## niobium dioxide (I41/amd), -1% biaxial strain in the (110) plane
r²SCAN results
electronic density of states near the Fermi level (within about 0.2 eV): 0.233 states/eV per atom
energy difference ΔE with respect to the unstrained lattice: 2.295 meV atom⁻¹
average in-plane normal stress (+ tensile, − compressive): -2.829 GPa

## NiAs-type NbS (P63/mmc)
r²SCAN results
electronic density of states near the Fermi level (within about 0.2 eV): 0.649 states/eV per atom
⟨vF⟩: 5.368 10⁵ m/s

## PbSrTa2O6 (P4/mmm)
vdW-DF-cx results
remark: doubtful
electronic density of states near the Fermi level (within about 0.2 eV): 0.371 states/eV per atom

## Hf3C2 (P63/mmc)
r²SCAN results
electronic density of states near the Fermi level (within about 0.2 eV): 0.237 states/eV per atom

## Pb3C2Ge (P3m1), +1.5% biaxial strain in the (0001) plane, other dimensions held
WC results
electronic density of states near the Fermi level (within about 0.2 eV): 0.244 states/eV per atom

## niobium carbide (P63/mmc)
GGA-PBEsol results
electronic density of states near the Fermi level (within about 0.2 eV): 0.455 states/eV per atom

## Ga3PAsSb (P3m1), +1.5% biaxial strain in the (0001) plane, other dimensions held
LDA results
electronic density of states near the Fermi level (within about 0.2 eV): 0.032 states/eV per atom
energy difference ΔE with respect to the unstrained lattice: 5.425 meV atom⁻¹
average in-plane normal stress (+ tensile, − compressive): 2.394 GPa

## Ta3CN2 (Amm2), +1% biaxial strain in the (010) plane
GGA-PBEsol results
remark: doubtful: the average over energy may be far from the value at the Fermi level itself, and can even change the other way
electronic density of states near the Fermi level (within about 0.2 eV): 0.219 states/eV per atom

## TaMoS2Te2 (P3m1), +0.8% biaxial strain in the (0001) plane
optB86b-vdW results
electronic density of states near the Fermi level (within about 0.2 eV): 0.586 states/eV per atom

## Cu3PTe4 (I-42m), -2% biaxial strain in the (100) plane
r²SCAN results
electronic density of states near the Fermi level (within about 0.2 eV): 0.139 states/eV per atom
energy difference ΔE with respect to the unstrained lattice: 5.022 meV atom⁻¹
average in-plane normal stress (+ tensile, − compressive): -1.566 GPa

## CoCuAl2 (P4/mmm), at 4 GPa
GGA-PBEsol results
electronic density of states near the Fermi level (within about 0.2 eV): 0.479 states/eV per atom
⟨vF⟩: 4.668 10⁵ m/s
DOS spin polarization near EF: 3.54 %
largest single-site spin moment (m_max): 0.284 Bohr magnetons

## TiAl2 (Cmmm), +2.4% uniaxial strain along [100]
optB88-vdW results
electronic density of states near the Fermi level (within about 0.2 eV): 0.466 states/eV per atom
energy difference ΔE with respect to the unstrained lattice: 4.675 meV atom⁻¹
tension-positive uniaxial stress: 3.933 GPa

## Ta2VC3 (Immm), +2.4% biaxial strain in the (100) plane, other dimensions held
rVV10 results
electronic density of states near the Fermi level (within about 0.2 eV): 0.465 states/eV per atom

## BeGeCTe (R3m)
LDA results
electronic density of states near the Fermi level (within about 0.2 eV): 0.526 states/eV per atom
⟨vF⟩: 7.170 10⁵ m/s

## Ba2FeVO6 (Pmm2), -1.6% uniaxial strain along [100]
LDA results
electronic density of states near the Fermi level (within about 0.2 eV): 0.258 states/eV per atom
DOS spin polarization near EF: -42.52 %
largest single-site spin moment (m_max): 3.167 Bohr magnetons

## WZrS3Se (P3m1)
r²SCAN results
electronic density of states near the Fermi level (within about 0.2 eV): 0.263 states/eV per atom